Computed values

Crystal; Symmetry; System; Theory; Remark; Result
P42/nmc tetragonal ZrO2, Sc on 6.25% of cation sites, compensating O vacancies on 1.56% of O sites; -; lattice-matched to the polar phase's (111) plane under 0% biaxial strain, own minimum-energy orientation, cation disorder from a single Zr30Sc2O63 SQS; r2SCAN; the same calculation in r2SCAN+rVV10 missed its lab check; "⟨ε^S⟩, static relative permittivity 50.5; out-of-plane static dielectric constant (constant strain, fourfold axis ~55° from the surface normal) 49.4; lowest eigenvalue of the clamped static dielectric tensor 19.2; intermediate principal static dielectric constant at constant strain 65.6; largest principal static relative permittivity ε^S 66.7"
clean In2O3(111) surface of the bixbyite phase; -; "top In atom (originally bonded to 5 O) carrying 1 tfac (the surface has 1 H on its O atoms; tfac = trifluoroacetylacetonate), 1.78 nm² slab cell"; r2SCAN+rVV10; a state may be metastable; "Bader partial charge on the indium atom 1.97 e; total Bader charge on the ligands -0.78 e; outward movement of the In atom 0.06 Å; smallest bond length linking the indium atom to the surface 2.12 Å; number of bonds anchoring the indium atom to the surface that remain 5"
Cl at the asymmetric 82° grain boundary (-1 3 -2)/(-1 0 1) in C54 TiSi2; -; lowest arrangement found, 4.97 solute atoms per nm², with a the shortest axis and c the longest; r2SCAN; "the solute changed the boundary's structure; a lower structure may exist"; "shortest Cl–Si interatomic distance 2.20 Å; mean Bader charge QB per Cl impurity atom -0.72 e; average Voronoi volume per Cl solute atom 21.9 Å3"
Si(111) with all top-layer Si atoms singly H-terminated; -; reaction Si-H* + SiCl4 → Si-SiCl3* + HCl (ligand exchange on a hydrogen-ended surface), A_cell = 1.15 nm²; r2SCAN+rVV10; not checked against measurements; "activation energy Ea measured from the adsorbed state 2.69 eV; energy of the transition state with respect to the infinitely separated reactants 2.42 eV; Ea,rev (from adsorbed products) 2.06 eV; overall barrier Eb (biggest climb from any state to a downstream state, up to and including desorption) 2.69 eV"
the reaction SiF2I* → SiF2* + I* on Si-terminated PtSi(011) (axes b < a < c); -; -; harmonic transition-state theory on rev-vdW-DF2; this method missed its lab check on barriers; "log10 of the forward rate constant in s⁻¹ at 200 °C 12.0; log10 of the forward rate constant in s⁻¹ at 300 °C 12.1; log10 of the forward rate constant in s⁻¹ at 400 °C 12.2; common logarithm of the rate constant of the back reaction in s⁻¹ per site, at 300 °C and unit coverages 8.2"
dissociation of AlBr2 into AlBr and Br in the gas phase; -; -; PBE0-D3(BJ)//ωB97X-D3(BJ); not checked against measurements; bond dissociation energy at 0 K 2.50 eV
P42/nmc tetragonal ZrO2, Nd on 6.25% of cation sites, compensating O vacancies on 1.56% of O sites; -; zero external stress, random alloy modelled by one Zr30Nd2O63 SQS; r2SCAN+rVV10; "not checked against measurements; the cell is held, and may deform if free"; average ion-clamped dielectric constant ε∞ 5.05
the gas-phase dissociation Mo(CO)5(PH3) → Mo(CO)5 + PH3; -; -; ωB97M-V//ωB97X-D3(BJ); not checked against measurements; bond dissociation energy at 0 K 1.37 eV
antipolar orthorhombic (Pbca) Hf0.5Zr0.5O2 with La on 6.25% of the cation sites and compensating vacancies on 1.56% of the O sites; -; clamped to the polar phase's (001) plane at -2% biaxial strain, in its own lowest orientation, one quasi-random Hf15Zr15La2O63 cell; r2SCAN+rVV10; -; "crystal volume per cation-sublattice site 33.91 Å3; average in-plane stress (positive = tensile, negative = compressive) -0.1 GPa"
breaking of the Si-O bond in a cluster model of SiO2, Si(OSiH3)F2-OSiH3, by aqueous H2O2 along a pathway that preserves the latter's O-O bond; -; 3 extra explicit H2O, [etchant] = 1 M, associative alternative to the lowest pathway found; r2SCAN-D4/SMD//B3LYP-D4; this method missed its lab check; Gibbs free energy barrier at 25 °C (largest rise from the reactants or any preceding minimum) 72.6 kJ mol⁻¹
interstitial H in amorphous In-Zn-O with an In/Zn atomic ratio of 1/1; -; independent structural model 3 with 162 atoms; HISS + transition-state theory with r2SCAN prefactors; "a learned potential made the glass; the activation energy is too high, to judge by measurements"; "log10(D [cm²/s]) (q = +1, T = 100 °C) -17.5; log10(D [cm²/s]) (q = +1, T = 200 °C) -13.9; log10(D [cm²/s]) (q = +1, T = 300 °C) -11.6; log10(D [cm²/s]) (q = +1, T = 400 °C) -10.1"
amorphous In-Zn-O with In:Zn = 1:3; -; "Zn atom (neighbours O at 1.94, 1.98 and 2.04 Å; H at 1.72 Å; nearest metal Zn at 2.60 Å; 1.72 Å from the defect) at interstitial H (charge -1; as H on metal; nearest metals Zn at 1.7 Å, Zn at 1.8 Å, Zn at 2.5 Å, Zn at 2.6 Å and Zn at 3.0 Å)"; LAK on r2SCAN geometries; "such values missed their lab check; a learned potential made the glass; usually not the lowest form at this charge; includes a lasting rearrangement of the glass"; "⁶⁷Zn quadrupole coupling C_Q (eQV_zz/h) -15.1 MHz; quadrupolar asymmetry parameter ηQ 0.80"
Cr(acac)3 adsorbed on hydroxylated α-Al2O3(0001), with 15.3 bridging OH per nm²; -; molecular adsorbate, areal density 0.73 nm⁻²; r2SCAN+rVV10; not checked against measurements; adsorption energy (negative if bound) -0.99 eV
Rh2Si; Pnma, No. 62; -; r2SCAN; not checked against measurements; "spin-summed Fermi surface area 21.9 Å⁻²; mean Fermi velocity vF 2.83 ×10⁵ m/s; density of states at the Fermi level 0.768 states/(eV atom)"
ring species cyclo[CH(SiH2)CHCHCHCH] adsorbed on Si-terminated IrSi(011), axes ordered b < a < c; -; -; rev-vdW-DF2; -; "nearest surface Ir distance from adsorbate Si 2.37 Å; nearest surface Ir distance from adsorbate H 1.89 Å; nearest surface Si distance from adsorbate C 1.93 Å; nearest surface Ir distance from adsorbate C 2.40 Å; r_max(Si–H), adsorbate-internal bonds 1.66 Å; d_Si–C of the adsorbed species 1.92 Å"
near-interface C dangling bond backed by three Si, SiO2 on the polar faces of 4H-SiC, model 4; -; 1.0 Å into the 4H-SiC from its (000-1) carbon-face interface with SiO2 (interface 2); TASK; "one site in one model; one charge is only metastable; the same calculation in HSE06 failed its lab check"; thermodynamic charge-state transition energy (+1/0) measured from the valence band top of 4H-SiC -0.41 eV
the reaction Ru(CH2CHCHCH2)(PhEt)* → Ru(CH2CHCHCH2)* + PhEt* on Ru(0001) precovered with 1.3 PhEt per nm²; -; 1.59 nm² cell, PhEt: ethylbenzene; harmonic transition-state theory on RPBE//rev-vdW-DF2; "an earlier saddle may be higher; may be too fast, as any rise to the separated fragments isn't counted; the reactant is unbound in this method, so this means little"; "log10 of the forward rate constant in s⁻¹ at 200 °C 12.6; log10 of the forward rate constant in s⁻¹ at 300 °C 12.7; log10 of the forward rate constant in s⁻¹ at 400 °C 12.8"
Mn at the Σ5 (210)[001] symmetric tilt grain boundary in fcc Ir; -; substituting for Ir, 3.03 solute atoms per nm²; PBEsol; -; magnetic moment of the Mn solute 3.51 Bohr magnetons
CH3CCCCH2 adsorbed on CoSi2(110) exposing both Co and Si atoms; -; -; rev-vdW-DF2; this method missed its lab check; formation energy ΔEf with respect to gaseous CH4 and H2 5.21 eV
α-quartz SiO2; -; F–vacancy defect pair (FO–VSi), charge -2, spin 1/2, about C1 symmetry, nucleus: F with 1 Si at 1.57 Å, part of the defect, 2.68 Å from the atom with the most spin; DD-PBE0 on HSE06 geometries; HSE06, which gave the structure, may spread the hole too far; "¹⁹F isotropic hyperfine interaction A_iso -12.8 MHz; b(¹⁹F) in A∥ = a + 2b 2.49 MHz; Voronoi atomic spin population ρ -0.002 electrons"
interstitial O at the coincidence interface of C54 TiSi2(001) with Ru(0001); -; interfacial solute concentration 1 atom per 0.79 nm², surface meshes matched 1:3, azimuthal rotation 29.9°, epitaxial strains in Ru of 2% and 1.4%, Miller indices for a < b < c; r2SCAN; "not checked against measurements; an idealized interface, with no sites tried inside the Ru"; E_seg at the most stable site, relative to a bulk TiSi2 interstitial site (negative = bound) -0.56 eV
aqueous reaction H3PO4 + Hf(OH)3(OAl(OH)2(H2O)) → P(O)(OH)2(OHf(OH)3) + Al(OH)3(H2O); -; undissociated solutes at 1 mol L⁻¹ in pure water, no explicit solvent molecules; ωB97M-V/SMD//B3LYP-D4; checked against only a few measurements; "ΔrG(25 °C) -13.1 kJ mol⁻¹; reaction energy (electronic, no ZPE or thermal corrections) -6.7 kJ mol⁻¹"
isolated neutral Ni–Cd atom pair; -; lowest state identified, spin-unrestricted SCF; scalar-relativistic r2SCAN; -; "⟨S^2⟩ at 2.2 Å separation 2.03; ⟨S^2⟩ at 2.4 Å separation 2.03"
Zr2Ni2In; P4/mbm, No. 127; cell and coordinates from the r²SCAN meta-GGA; PBEsol + Boltzmann transport with a constant mean free path; not checked against measurements; "orbital MR (B ⊥ I, Bλ = 100 T nm, three-axis average) 1.4 %; orbital MR (B ⊥ I, Bλ = 1000 T nm, three-axis average) 34 %; longitudinal orbital MR ratio [ρ(B) − ρ(0)]/ρ(0) at Bℓ = 100 T nm, three-axis mean 0.86 %; longitudinal orbital MR ratio [ρ(B) − ρ(0)]/ρ(0) at Bℓ = 1000 T nm, three-axis mean 22 %"
dissociative electron attachment to gas-phase TaCl3(OH) forming OH⁻ and TaCl3; -; -; CCSD(T)//ωB97X-D3(BJ); "not checked against measurements; a ground state's spin is unsure"; reaction threshold energy from thermochemistry at 0 K 3.05 eV
Pt2Al; Pmma, No. 51; relaxed using the r2SCAN functional, b the shortest axis and a the longest; LAK + Boltzmann transport with a constant mean free path; "the same calculation in r2SCAN missed its lab check; the mean Hall coefficient's sign depends on the scattering that is assumed"; "295 K ordinary Hall coeff. (low field, B along a, − for electrons, + for holes) -1.22 ×10⁻¹⁰ m³/C; ordinary low-field Hall coefficient RH for B ∥ b at 295 K (negative for electrons) -2.32 ×10⁻¹⁰ m³/C; weak-field ordinary Hall constant at 295 K for a c-axis field (positive if hole-like) 13.1 ×10⁻¹⁰ m³/C; orientation-averaged normal Hall coefficient at 295 K (low field, negative for n-type conduction) 3.20 ×10⁻¹⁰ m³/C"
gaseous AlMe2Cl(C2H4); -; -; PBE0-D3(BJ); -; "dipole moment μ 3.52 D; energy of the highest occupied molecular orbital -7.52 eV; computed HOMO/LUMO gap, ΔEH-L 6.19 eV; vibrational zero-point energy 331.9 kJ mol⁻¹; S° at T = 298 K 420 J/(mol K); harmonic ν̃ of the most intense IR band 695 cm-1"
CoSi; P213; free-standing 1.1 nm thick (100) film, 20 atomic layers, both faces Co/Si-terminated and cut 0.87 Å above the next Co/Si layer, with 5.2 O atoms/nm² adsorbed in an ordered layer on the top face, 300 K, current along the more conductive in-plane <100> axis; RPBE on rescaled r2SCAN geometries; "not checked against measurements; another spin state competes; for the clean film: functionals differ widely on its moments"; G_bal/G_bal,clean along the same crystal direction 0.735
product adduct in the gas-phase ligand-exchange reaction of Pt(CH2CHCH2)2 with SiH2Cl2 to give Pt(CH2CHCH2)Cl and SiH2ClCH2CHCH2; -; multiplicity: singlet; ωB97M-V//ωB97X-D3(BJ); not checked against measurements; ΔH(298 K) relative to separated reactants -41.7 kJ mol⁻¹
SrTiO3-based perovskite alloy with 1 Nb on the Ti sublattice and 1 N on the O sublattice per 8 formula units; -; zero-stress geometry in P1, lowest-energy atomic arrangement found, axes chosen so that apc ≤ bpc ≤ cpc; r2SCAN+rVV10; "not checked against measurements; the cell is polar, so this may be a frozen ferroelectric's response; omits the quantum motion that keeps real SrTiO3 non-polar; includes local shifts around the defects"; ionic polarization P_ion (nominal charges) 16.3 μC/cm2
SiFN(CH3)2* → N(CH3)2* + SiF* reaction on silicon-terminated MnP-type RhSi(011) (axes b < a < c); -; -; r2SCAN+rVV10//rev-vdW-DF2; not checked against measurements; reaction energy with each species adsorbed separately 0.74 eV
TiN(111), with a full layer of O in the places of the next N, and H on one O in three; -; "C atom (in C4H12N, which has no bond to the surface; bonded to 2 H, N and C) of reacted BuNH2 (turned into C4H12N (with H from the slab, with no bond to the surface)), coverage 1.08 per nm²"; r2SCAN ΔSCF on r2SCAN+rVV10 geometries; "not checked against measurements; an idealized termination; other products may be lower"; initial-state part of the C 1s shift (relative to C bonded to 2 H, N and C in gaseous BuNH2, after adding the adsorbate-free surface's work function) 1.95 eV